* Sn₂GeSiO₈ [I-4]: MACE-MPA-0 (machine-learned potential) bulk modulus 191 GPa
* GaInB₂N₄ [P3m1]: BLYP density of states within about 0.2 eV of the Fermi level 0.572 states/eV per atom
* ScInSb₂Te₆, 2D sheet: GGA-PBEsol (remark: doubtful) ionization potential 4.84 eV
* Zn₅S₂Se₂Te [I-4m2]: DFT-LDA calculated smallest direct gap 1.091 eV
* Pt₂GeSi₂ [I4/mmm]: optB86b-vdW (remark: doubtful: it includes the strain energy of another functional's geometry) energy of formation -0.28 eV per atom
* Sr2TiRuO6 [I4/m]: GGA-PBEsol net moment 0.20 μB per atom
* Sn5C4Ge [Imm2]: GGA-PBEsol energy of formation 0.73 eV per atom
* HfMoSe₄ [P4/mmm]: GGA-PBE density of states within about 0.2 eV of the Fermi level 0.443 states/eV per atom, spin polarisation near the Fermi level -11.53 %, largest spin moment on one atom 1.713 μB